According to PW6B95-D3(BJ)//ωB97X-D3(BJ), the gas-phase formation of Pt(CH₃)₃F₃ and Al(CH₃)₂F from Pt(CH₃)₂F₄ and Al(CH₃)₃ via ligand exchange (remark: not checked against measurements; a species has a lower, rearranged form) has an enthalpy of reaction at 298 K of -222.8 kJ mol⁻¹.
According to HSE06 on r2SCAN geometries, an O atom (bonded to 2 In and 2 Zn; 2.52 Å from the defect) at interstitial H (charge +1; as a hydroxyl; nearest metals In at 2.5 Å, In at 2.6 Å, Zn at 2.6 Å, In at 2.7 Å and Zn at 2.7 Å) in a-In–Ga–Zn–O with cation ratio In:Ga:Zn = 5:1:3 (remark: such values missed their lab check; a learned potential made the glass) has a nuclear quadrupole coupling constant C_Q of ¹⁷O of -2.12 MHz.
At the ωB97M-V/SMD//B3LYP-D4 level, the intermediate that forms as H₃PO₄ cleaves the Zn–Te bond of an aqueous Zn(OH)(H₂O)₂-TeH cluster representing ZnTe (3 further explicit waters, etchant at 1 mol/L, a path on which the metal first binds the new group; at this point: with the bond whole and a new group other than water on the metal) shows a Wiberg index of the scissile Zn–Te bond to the leaving group of 0.45, an IAO charge on the central Zn atom of 1.43 e and an IAO charge q(Te) of the leaving atom of -0.66 e.
At the r2SCAN+rVV10 on rev-vdW-DF2 geometries level, an ordered monolayer of the thiol C11H24S (R-SH → RS* + H*, R = undecyl, H* on a surface anion) on bare TiO₂(110) in the rutile structure (5.23 molecules per nm², 2 per cell) (remark: not checked against measurements; sensitive to the slab's thickness; not every molecule is bonded to the surface; protons moved, so the layer isn't quite the equation's product) shows a ΔE_rxn per molecule (vs uncoated surface + gas, negative if favourable) of -1.54 eV.
According to HSE06//r2SCAN+rVV10, H-passivated Si(110) (one H per top Si atom) in which 9.6 H/nm² have been swapped for I (1.25 nm² cell) (remark: a rebuilt layer, which a real surface needn't reach; r2SCAN+rVV10 missed its lab check on level shifts) has an energy of the highest occupied electronic state in the slab's upper half, with the vacuum level at zero of -5.41 eV and an E_LUMO − E_vac for the upper half of the slab of -4.19 eV.
At the rev-vdW-DF2 level, the reaction AlH3(N(CH3)3)* → AlH2(N(CH3)3)* + H* on Al-terminated θ-CuAl2(001) precovered with 0.5 iPr-amd per nm² (1.83 nm² cell, iPr-amd: N,N'-diisopropylacetamidinate) (remark: this method missed its lab check on clean surfaces' barriers; the clean surface's cell may differ in width) shows a change in transition-state energy from the clean surface, with both energies relative to the gas of 0.09 eV.
According to HSE, As on Si's site next to Ti on Si's site in 4H-SiC [P63mc] (4H polytype, charge 0, spin 1/2, on the hexagonal site of Si and the quasi-cubic site of Si, about Cs symmetry, nucleus: Ti with 4 C at 2.01 to 2.13 Å, part of the defect and with the most spin) (remark: not checked against measurements) has a ⁴⁷Ti quadrupolar coupling constant of -31.2 MHz and an asymmetry of the EFG tensor of 0.19.
According to rev-vdW-DF2, an ordered monolayer of the alcohol C4H10O (R-OH → RO* + H*, R = butyl, H* on a surface anion) on adsorbate-free RuO₂(110) (2.55 molecules per nm², 1 per cell) (remark: not checked against measurements; r2SCAN+rVV10's magnetism here may be an artefact; without spin, though the layer may be magnetic) has a ΔE_rxn per molecule (vs uncoated surface + gas, negative if favourable) of -2.21 eV and a monolayer formation energy per unit area from the uncoated surface and the gas (negative if favourable) of -5.6 eV/nm².
At the r2SCAN on r2SCAN+rVV10 geometries level, an N atom (bonded to O and Co) of intact adsorbed Co(CO)3(NO) on clean Ir(111) surface (coverage 0.98 per nm²) (remark: at best metastable, as a reacted form is lower) shows an atoms-in-molecules (AIM) charge on N in the ground state of 0.33 e, a Q_Bader of N (final state, incl. core-hole charge) of -0.28 e and an extra electrons in the adsorbate's Bader volumes with the core hole relative to the ground state (overestimate of charge transfer) of 1.01.
At the LC-ωPBE-D3(BJ)/SMD//B3LYP-D4 level, the Si(SiH₃)(OH)₂-H + H₂O₂ + F⁻ reaction in water oxidizing the Si-H bond (silicon cluster model) (3 further explicit waters, etchant at 1 mol/L, its parts already together, multistep oxidation) (remark: this method missed its lab check) shows a Gibbs free energy of the reactant complex relative to the separated reactants at 25 °C of 6.1 kJ mol⁻¹, a ΔG(separated reactants → TS1) for Si-O formation with 2 H transfers at 25 °C of 89.5 kJ mol⁻¹, a ΔG_IM relative to the sum of the isolated reactants (adduct intermediate, T = 25 °C) of 43.6 kJ mol⁻¹, a free energy of the second transition state with respect to the isolated reactants, H–O bond making, Si–H bond breaking, O–O bond breaking and 2 H transfers, 25 °C of 124.2 kJ mol⁻¹ and a Gibbs free energy of the product complex relative to the separated reactants at 25 °C of -435.5 kJ mol⁻¹.
According to HSE06 ΔSCF on r2SCAN+rVV10 geometries, a surface Zr atom (bonded to 7 O; 1.6 Å below the adsorbate-free surface's top heavy atom) beside intact adsorbed acetone on (1̄11)-oriented monoclinic ZrO₂ after surface hydroxylation (4.5 × 10¹⁴ OH/cm² in bridging sites) (coverage 0.75 per nm²) (remark: its lab check passed, but had no case like this; a bond of the surface opens; less sure for a transition metal in a compound) has a Zr 3d5/2 relative binding energy (substrate line set to zero) of -0.26 eV.
At the r2SCAN+rVV10 level, the reaction Si-O + NH3 → Si-NH2 + H-O of one molecule with one Si-O bond in non-crystalline CaMgSi₂O₆ (at one 1.62 Å bond picked for a low transition state, with the attacked Si bonded to 4 O, and the leaving O to 1 Si, 2 Mg and 1 Ca at angles of 77°, 96° and 147° to the bond) (remark: barely checked against measurements; a learned potential made the glass; other bonds change too; probably about 0.2 eV too low, to judge by coupled cluster on molecules; the search is unsure in glasses with a metal; the highest of 3 saddles; includes the molecule's move from another atom, where it may react more easily; the attacked bond doesn't fully break) shows an activation barrier ΔE‡ referenced to the molecule's most stable precursor state at the bond of 1.55 eV.
According to rev-vdW-DF2, the Al(N(CH₃)₂)2 surface species on the Al-terminated (101̄1) facet of Ni₂Al₃ has a net charge of the adsorbed species by Bader analysis of -0.86 e, a work function change upon adsorption at one adsorbate per 1.21 nm² of -0.80 eV and a harmonic ν_max of the adsorbate of 2995 1/cm.
At the ωB97X-D3(BJ) level, the transition state for the gas-phase protolysis reaction Si(OCH₃)₂(OH)₂ + H₂O → Si(OCH₃)(OH)₃ + CH₃OH (singlet path) shows a magnitude of the imaginary vibrational frequency of 830 1/cm and a Hirshfeld partial charge summed over the first reactant's atoms of -0.02 e.
According to DD-PBE0 on HSE06 geometries, La(Zr)–W(Hf) in hafnium zirconate [No. 7] (polar orthorhombic phase, Hf and Zr in alternate (001) planes, charge -1, spin 1, about C1 symmetry, nucleus: O with 1 W at 2.06 Å, 1 Hf at 2.15 Å and 1 Zr at 2.17 Å, 2.06 Å from the atom with the most spin) has a ¹⁷O hyperfine coupling (A_xx + A_yy + A_zz)/3 of 2.11 MHz, a ¹⁷O anisotropic hfi parameter (A∥ − a)/2 of 2.23 MHz, an e²qQ/h for ¹⁷O of 2.81 MHz and a Voronoi spin population of the atom of 0.071 electrons.
According to r²SCAN, a Ga atom (bonded to 4 O; 2.36 Å from the defect) at an O vacancy (charge +2; the missing O was bonded to 1 In and 2 Ga; nearest metals In at 2.3 Å, Ga at 2.3 Å, Ga at 2.4 Å, In at 2.9 Å and In at 3.4 Å) in a-In–Ga–Zn–O with cation ratio In:Ga:Zn = 3:2:1 (remark: not checked against measurements; a learned potential made the glass; includes a lasting rearrangement of the glass; without the cell's charged background, about 0.2 eV higher per unit of positive charge; with the core hole its sign may differ) has a Ga 1s BE shift (initial state only) vs. mean Ga BE of the defect-free film of 0.35 eV and an initial-state ΔBE(Ga 1s) vs. the same atom without the defect of 0.01 eV.
According to r²SCAN, a Zn atom (neighbours O at 1.87, 1.92, 1.94 and 2.46 Å; nearest metal Ga at 2.82 Å; 2.81 Å from the defect) at interstitial H (charge +1; as a hydroxyl; nearest metals Ga at 2.3 Å, Ga at 2.5 Å, Ga at 2.5 Å, Ga at 2.7 Å and Zn at 2.8 Å) in non-crystalline Ga-Zn oxide of metal composition Ga:Zn = 2:1 (remark: such values missed their lab check; a learned potential made the glass; includes a lasting rearrangement of the glass) has a C_Q(⁶⁷Zn) of 42.8 MHz and an asymmetry η_Q of the quadrupole coupling tensor of 0.56.
According to HSE06-D3(BJ)//r2SCAN+rVV10 with a ωB97M-V cluster correction, the reaction N-H* + SiMe2Cl2 → N-SiMe2Cl* + HCl (first ligand exchange) on β-Si3N4(0001) with 6.0 NH2 and 6.0 NH per nm² (1.50 nm² cell) (remark: not checked against measurements) has a pre-reaction adsorption energy (negative = energetically favorable) of -0.50 eV.
At the r2SCAN+rVV10 level, the reaction La-O + HCl → La-Cl + H-O of one molecule with one La-O bond in non-crystalline La₂Si₂O₇ (at one 2.16 Å bond picked for a low product, with the attacked La bonded to 6 O, and the leaving O to 3 La at angles of 127° and 138° to the bond, in the product) (remark: a learned potential made the glass; other bonds change too; the molecule falls apart with no barrier; the attacked bond doesn't fully break) shows a Bader effective charge of the La being attacked of 2.21 e, a Bader effective charge of the departing O atom of -1.33 e, a net Bader charge on the reacting molecule's Cl of -0.75 e and a Bader charge on the transferred H atom of 0.61 e.
At the RPBE//r2SCAN+rVV10 level, the reaction La(dmae)* + 2 Cl* → La vacancy + LaCl2(dmae)(g) (dmae = 2-dimethylaminoethoxide) at a top La atom (originally bonded to 8 Cl) on (101̄0) LaCl₃ (1.96 nm² cell) (remark: not checked against measurements) shows an energy to desorb the etch product of 1.76 eV.
At the transition-state theory with Eckart tunneling on r2SCAN-D4//ωB97X-D3(BJ) level, the gas-phase formation of ReClF₅ and SiH₂ClF from ReF₆ and SiH₂Cl₂ via ligand exchange (remark: not checked against measurements; strong spin-orbit coupling is left out) shows a log₁₀ of the rate coefficient in cm³ molecule⁻¹ s⁻¹ at 100 °C in the high-pressure limit of -29.7, a log₁₀ of the rate coefficient in cm³ molecule⁻¹ s⁻¹ at 200 °C in the high-pressure limit of -26.6, a log₁₀ of the rate coefficient in cm³ molecule⁻¹ s⁻¹ at 300 °C in the high-pressure limit of -24.5 and a log₁₀ of the rate coefficient in cm³ molecule⁻¹ s⁻¹ at 400 °C in the high-pressure limit of -23.1.
At the r2SCAN+rVV10 level, wurtzite AlN with Ca on 8.33% of the cation sites and Zr on 8.33% of the cation sites ((0001) film at +3% biaxial strain, one quasi-random Al40Ca4Zr4N48 cell, uniform polarization reversal through the layered hexagonal structure) shows a V_TS per cation of 20.81 Å³, a c/a ratio at the saddle point of 1.334 and a calculated energy band gap (at the transition state) of 1.94 eV.
According to rev-vdW-DF2//r2SCAN+rVV10, the reaction Si2H6(g) → SiH3* + SiH3* (dissociative adsorption; SiH3 goes to the In atom and SiH3 to the As atom) at two bonded surface atoms (bare In and bare As) on bare InAs(110) (1.57 nm² cell) (remark: r2SCAN+rVV10 missed its lab check on barriers) has an activation energy with respect to the adsorbed reactant of 1.42 eV, a transition-state energy relative to the separated reactants of 0.95 eV, a reverse reaction barrier of 1.72 eV and an energetic span of the reaction path (largest rise from any state to a later one) of 1.42 eV.
According to ωB97M-V/SMD//B3LYP-D4, the cleavage of the Si–N bond of the silicon nitride cluster model Si(NH₂)₂(OH)-NHSiH₃ by H₃PO₄ in aqueous solution (3 further explicit waters, etchant at 1 mol/L, associative path) (remark: this method missed its lab check) has a Gibbs free energy of the third intermediate (adduct) relative to the separated reactants at 25 °C of -37.9 kJ mol⁻¹, a Gibbs free energy of the fourth transition state (3 H transfers) relative to the separated reactants at 25 °C of -1.9 kJ mol⁻¹, a G(INT4, adduct) − G(separated reactants) at 25 °C of -51.9 kJ mol⁻¹ and a free energy of TS5 (Si-N bond breaking) at 25 °C with respect to the separated reactants of -20.3 kJ mol⁻¹.